Computed values

| crystal | space group | functional | remark | result |
|---|---|---|---|---|
| Be₄PaN₄ | I4₁/amd, no. 141 | r²SCAN | the magnetic order is undecided | largest atomic moment 0.81 μB; magnetisation 0.14 T; lead of parallel spins over the best other order 2 meV per magnetic atom |
| Fe₃AlSi₂ | P4/mmm, no. 123 | r²SCAN | the magnetic order is undecided | largest atomic moment 2.56 μB; magnetisation 0.22 T; size of the spin polarisation at Fermi level 16 %; lead of parallel spins over the best other order -0.7 meV per magnetic atom |